When hexagonal KYbSe2 (potassium ytterbium selenide) (P6_3/mmc, No. 194) is calculated with revTPSS, the electron effective mass m* is 0.51 m₀. We ran LDA on Na4SiGeO6 (Cm) (2 + 2 superlattice) and found that its electron effective mass m* is 0.46 m₀. We ran PBEsol on monoclinic Ir2Sn2SeS (Pc, No. 7) (periodic 2/2 multilayer) and found that its electron effective mass m* is 2.07 m₀. We ran MS1 on ScAlTe3 (Pmm2) (2 + 2 superlattice) and found that its electron effective mass m* is 2.53 m₀.